Computed values

| Crystal | Case | Functional | Remark | Result |
|---|---|---|---|---|
| hydrogen interstitial (H_i) in the vicinity of the monolayer WSe₂/a-HfO₂ interface | monolayer WSe₂, 0.3 Å from interface 2, O CN = 1 at q = +1, Se CN = 1 at q = -1 | HISS | one site in one model; one charge is only metastable; includes a wider rearrangement of the stack; the defect moves or rebonds away from this site; its depth differs with its charge; the same calculation in HSE06 missed its lab check | trap level Et(+1/-1) measured from EV of the WSe₂ monolayer 2.54 eV |
| H at an interstitial site near the interface of h-BN on monolayer WSe₂ | monolayer WSe₂, 0.5 Å from interface 2, N CN = 1 at q = +1, B CN = 1 at q = -1 | r²SCAN+rVV10 | one site in one model; a metastable level in HSE06; includes a wider rearrangement of the stack; not converged with the cell's size; the same calculation in HSE06 missed its lab check | trap level Et(+1/0) measured from EV of the WSe₂ monolayer 1.33 eV; trap level Et(0/-1) measured from EV of the WSe₂ monolayer 0.81 eV |
| O vacancy in the near-interface region of amorphous Al₂O₃ on a single WSe₂ layer | at a depth of 2.1 Å in amorphous Al₂O₃ from interface 1, 3-fold coordinated by Al | HSE06+D3(BJ) | one site in one model; a metastable level; this method missed its lab check | trap level Et(+1/0) measured from EV of the WSe₂ monolayer 1.26 eV; (+1/0) defect level below EC of 1L WSe₂ 0.49 eV; +1/0 trap level above the valence band edge of amorphous Al₂O₃ 3.64 eV; trap depth below the conduction band of amorphous Al₂O₃, +1/0 transition 1.79 eV |